{"compound": "m-ZrO2", "system": "complex formed by a substitutional Nb impurity at the Zr site and an O vacancy defect, q = +1, 3-fold coordinated O site, host O–Zr bond lengths 2.05–2.16 Å", "method": "DFT-r2SCAN", "remark": "such values missed their lab check", "initial-state ΔEB(O 1s), defective minus perfect crystal, for a single atom 2.0 Å from the defect centre (lower signed value of 2 site types there) [eV]": 0.64, "O 1s BE(defective) − BE(pristine), initial state only, single atom, higher-valued of 2 kinds of site at 2.0 Å from the defect centre [eV]": 0.72, "ΔEB(O 1s) w.r.t. perfect bulk (initial-state approx., 1 atom, 2.1 Å from defect center) [eV]": 0.93, "ΔEB(O 1s) w.r.t. perfect bulk (initial-state approx., 1 atom, 2.4 Å from defect center) [eV]": 0.13, "average initial-state O 1s core-level shift (CLS, binding-energy scale) from pristine bulk for 2 atoms in the shell 3.1 Å from the defect center, lower in value of the shell's 2 environments [eV]": 0.22, "O 1s BE(defective) − BE(pristine), initial state only, single atom, higher-valued of 2 kinds of site at 3.1 Å from the defect centre [eV]": 0.36}